In2Ga3As5 (space group Cm), neutral In-on-Ga antisite (site 3 of 3), 40-atom cell, from the pure elements
functional: PW91
remark: doubtful: it includes the strain energy of another functional's geometry
formation energy: 0.46 eV

PtNi2 (space group P21/m)
functional: GGA-PBEsol
volume: 12.2 Å³ per atom

WVS2Te2 (space group P-6m2)
functional: r2SCAN+rVV10
formation energy: -0.58 eV per atom

ZrSnSe4 (space group Imma)
functional: RPBE
density of states within about 0.4 eV of the Fermi level: 0.278 states/eV per atom

PbZnTe2 (space group P63mc), 2D form, 1 monolayer
functional: DFT-LDA
remark: doubtful
ionization potential: 5.51 eV

(100)-oriented FeCoNi surface (space group I4mm), 3.7-Å-thick slab
functional: revPBE
work function: 3.66 eV

Li7Pb2 (space group Cmmm), Sb_Pb (next to 13 Li and 1 Pb), substituted fraction x = 1/8
functional: GGA-PBE
substitution energy: -1.07 eV

(11-20)-oriented wurtzite gallium monoarsenide surface, 4.0-Å-thick slab
functional: WC
electron affinity: 3.66 eV
experimental value: GaAs (F-43m): electron affinity = 4.07 eV (p-type)

TiMoN2 (space group P-6)
functional: DFT-LDA
density of states within about 0.4 eV of the Fermi level: 0.310 states/eV per atom

(010)-oriented Cd2Zn2Se3Te surface (space group Cm), 4.2-Å-thick slab
functional: PBE0@PBE
theoretical smallest direct gap: 3.967 eV

ordered Ga0.5Al0.5Sb (space group R3m)
functional: PBEsol+D3
theoretical band gap: 0.20 eV

Sb4Se3Te3 (space group P1), neutral Se-on-Te antisite (site 3 of 3), 30-atom cell, from the pure elements
functional: GGA-PBE
formation energy: -0.15 eV